When neutral In on the Al site in trigonal In$_{2}$AlPSb$_{2}$ in P3m1 (calculated in a cell of 24 atoms) is calculated with PBE, the density of states N(E) averaged over approximately E$_{F}$ ± 0.4 eV is 0.072 states/eV per atom.
When Ti-site W in B2 TiRu in Pm$\bar{3}$m (dopant: W, 12.5%) is calculated with PBE (remark: doubtful), the density of states N(E) averaged over approximately E$_{F}$ ± 0.4 eV is 0.538 states/eV per atom.
We ran r2SCAN on neutral Ti on the Ru site in tetragonal TiRuO$_{4}$ in P$\bar{4}$2$_{1}$m (calculated in a cell of 24 atoms) and found that its density of states N(E) averaged over approximately E$_{F}$ ± 0.4 eV is 0.403 states/eV per atom.
When cubic MgCu$_{4}$Sn in F$\bar{4}$3m is calculated with LAK, the density of states N(E) averaged over approximately E$_{F}$ ± 0.4 eV is 0.183 states/eV per atom.